Computed values

With a mean-field microkinetic model on RPBE//rev-vdW-DF2 (worse than guessing on published processes), we obtain for the Rh(Me-amd)(CO)2/O2/H2 thermal ALD process for Rh on Rh(111) (doses: 10 Pa for 2 s then 100 Pa for 10 s then 100 Pa for 10 s, with 5 s purges, Me-amd: N,N'-dimethylacetamidinate) (remark: this model missed its lab check; depends on steps whose barriers are unknown; the model has no sink for the precursor's carbon, so any that stays limits growth; unlimited, CVD-like growth from an endless supply of gas, with solid C favoured; not yet steady) a net GPC (Rh, 100 °C) of 0.31 atoms/nm².